First-principles data

crystal	space group	theory	result
MgVBO₄	Cmcm	r2SCAN+U	V 3d electron count per atom (filled states) 3.1; occupied V 3d band center relative to the valence band maximum -2.12 eV; B 2p electron count per atom (filled states) 1.0; occupied B 2p band center relative to the valence band maximum -6.63 eV; O 2p electron count per atom (filled states) 5.1; occupied O 2p band center relative to the valence band maximum -4.37 eV
CsK₂ScF₆	P2₁/c	r2SCAN meta-GGA	Cs 5p electron count per atom (filled states) 5.9; occupied Cs 5p band center relative to the valence band maximum -4.63 eV; K 3p electron count per atom (filled states) 6.0; occupied K 3p band center relative to the valence band maximum -9.50 eV; Sc 3d electron count per atom (filled states) 1.0; occupied Sc 3d band center relative to the valence band maximum -1.46 eV
ordered BaMg₂.₅Zn₁.₅	Ibam	r2SCAN meta-GGA	Ba 5p electron count per atom (filled states) 6.0; normalized first moment of the occupied Ba 5p projected density of states about EF -13.90 eV; Zn 3d electron count per atom (filled states) 10; normalized first moment of the occupied Zn 3d projected density of states about EF -7.27 eV
La₅Ga₂Bi₂	Cmce	r2SCAN+rVV10	La 5d electron count per atom (filled states) 2.0; normalized first moment of the occupied La 5d projected density of states about EF -1.71 eV; La 4f electron count per atom (filled states) 0.1; normalized first moment of the occupied La 4f projected density of states about EF -1.20 eV; Ga 4s electron count per atom (filled states) 1.2; normalized first moment of the occupied Ga 4s projected density of states about EF -5.63 eV
La8PdAl2	C2/m	r2SCAN meta-GGA	La 5d electron count per atom (filled states) 2.3; normalized first moment of the occupied La 5d projected density of states about EF -1.28 eV; La 4f electron count per atom (filled states) 0.1; normalized first moment of the occupied La 4f projected density of states about EF -0.97 eV; Pd 4d electron count per atom (filled states) 9.2; normalized first moment of the occupied Pd 4d projected density of states about EF -3.50 eV
PdF₄ (palladium tetrafluoride)	Fdd2	r2SCAN meta-GGA	Pd 4d electron count per atom (filled states) 7.6; occupied Pd 4d band center relative to the valence band maximum -3.75 eV; F 2p electron count per atom (filled states) 5.4; occupied F 2p band center relative to the valence band maximum -3.06 eV
La₆ZnSn₂	P6̄2m	r2SCAN meta-GGA	La 5d electron count per atom (filled states) 2.3; normalized first moment of the occupied La 5d projected density of states about EF -1.37 eV; La 4f electron count per atom (filled states) 0.1; normalized first moment of the occupied La 4f projected density of states about EF -0.97 eV; Zn 3d electron count per atom (filled states) 9.9; normalized first moment of the occupied Zn 3d projected density of states about EF -7.13 eV
Ba₂PtCu₃Sb₄	P4̄m2	r2SCAN meta-GGA	Ba 5p electron count per atom (filled states) 6.0; normalized first moment of the occupied Ba 5p projected density of states about EF -13.59 eV; Pt 5d electron count per atom (filled states) 9.2; normalized first moment of the occupied Pt 5d projected density of states about EF -3.16 eV; Cu 3d electron count per atom (filled states) 9.8; normalized first moment of the occupied Cu 3d projected density of states about EF -3.12 eV
Sr₆CuAu	P3̄1c	r2SCAN meta-GGA	Cu 3d electron count per atom (filled states) 9.9; normalized first moment of the occupied Cu 3d projected density of states about EF -3.07 eV; Au 5d electron count per atom (filled states) 9.9; normalized first moment of the occupied Au 5d projected density of states about EF -5.00 eV
Ni₄Ge₃Te	Pmm2	r2SCAN meta-GGA	Ni 3d electron count per atom (filled states) 8.9; normalized first moment of the occupied Ni 3d projected density of states about EF -2.36 eV; Ge 4s electron count per atom (filled states) 1.6; normalized first moment of the occupied Ge 4s projected density of states about EF -8.89 eV; Ge 4p electron count per atom (filled states) 2.8; normalized first moment of the occupied Ge 4p projected density of states about EF -3.71 eV
Sc₃Co₂In	P4/mmm	r2SCAN meta-GGA	Sc 3d electron count per atom (filled states) 1.9; normalized first moment of the occupied Sc 3d projected density of states about EF -1.78 eV; Co 3d electron count per atom (filled states) 7.8; normalized first moment of the occupied Co 3d projected density of states about EF -2.01 eV; In 5s electron count per atom (filled states) 1.2; normalized first moment of the occupied In 5s projected density of states about EF -5.93 eV
Rb₂NiBr₄Cl₂	I4/mmm	r2SCAN+U+rVV10	Cl 3p electron count per atom (filled states) 5.5; normalized first moment of the occupied Cl 3p projected density of states about EF -2.05 eV
V₂AlC (vanadium aluminum carbide)	R3m	r2SCAN meta-GGA	V 3d electron count per atom (filled states) 3.9; normalized first moment of the occupied V 3d projected density of states about EF -2.60 eV; Al 3p electron count per atom (filled states) 2.3; normalized first moment of the occupied Al 3p projected density of states about EF -3.50 eV; C 2p electron count per atom (filled states) 3.3; normalized first moment of the occupied C 2p projected density of states about EF -4.67 eV
RbCuGaF₆	C2	r2SCAN+U	Ga 4p electron count per atom (filled states) 0.5; occupied Ga 4p band center relative to the valence band maximum -4.11 eV; F 2p electron count per atom (filled states) 5.6; occupied F 2p band center relative to the valence band maximum -2.83 eV
YRh₅Sn₂	Immm	r2SCAN meta-GGA	Sn 5p electron count per atom (filled states) 2.4; normalized first moment of the occupied Sn 5p projected density of states about EF -3.60 eV
Cs₃CdGe₂Br₉	P3̄m1	r2SCAN+rVV10	Ge 4p electron count per atom (filled states) 1.7; Br 4p electron count per atom (filled states) 5.5; occupied Br 4p band center relative to the valence band maximum -2.28 eV